Computed values

[r2SCAN molecular dynamics] Si in Fd-3m, recoiling Si atom, bonded to 4 Si, 144-atom cell at 0 K, kicked along [0.03 -1 0.37], 43° from pointing at a bonded neighbour, on a line that passes 1.2 Å from the Si atom 4.3 Å ahead (remark: not checked against measurements; may be too low, as the damage wasn't relaxed; from the kinematics of one head-on collision with a free atom): threshold Xe ion energy for any lasting displacement damage = 25.8 eV, minimum electron kinetic energy to reach the recoil threshold for any residual lattice damage = 165 keV
[r²SCAN] amorphous InGaZnO_x (In/Ga/Zn molar ratio 3/2/1), In atom (bonded to 5 O and 1 H; to 6 O without the defect; 2.27 Å from the defect) at an O vacancy holding one H (charge +1; as H on metal; the missing O was bonded to 3 In and 1 Ga; nearest metals Ga at 2.1 Å, In at 2.2 Å, In at 2.3 Å, In at 2.6 Å and Zn at 3.6 Å) (remark: not checked against measurements; a learned potential made the glass; without the cell's charged background, about 0.2 eV higher per unit of positive charge; with the core hole its sign may differ): initial-state contribution to the In 1s binding energy shift from the average over In atoms in the defect-free film = -0.23 eV, change in the atom's initial-state In 1s binding energy on introducing the defect = 0.38 eV
[r2SCAN with semicore states] amorphous In-Ga-Zn oxide (In:Ga:Zn = 1:3:2), O atom (bonded to 1 Ga and 3 Zn at 1.82 to 2.02 Å), defect-free, quenched sample 2 (remark: such values missed their lab check; a learned potential made the glass): ¹⁷O C_Q = -2.86 MHz
[PBEsol] hydroxylated monoclinic HfO2(-111), with 2.3 terminal OH and 2.3 bridging OH per nm², band of the S-C stretch of CH2 bonded to C and S (mixed with the rock of CH3 bonded to C; skeletal bend at Hf bonded to six O and S; one mode per cell) at the reacting site after the step OH* + EtSH → SEt* + H2O, 1.3 nm² cell (remark: not checked against measurements; the product may have lower forms): IR intensity per cell from the dynamic dipole normal to the surface = 0.0 km/mol